Simulation summary

A sheet of Hf2S3Se in Cm (1 layer) was studied in PET-OMAD-S+D3(BJ) (machine-learned potential), where its ΔE$_{f}$ equals -1.46 eV/atom.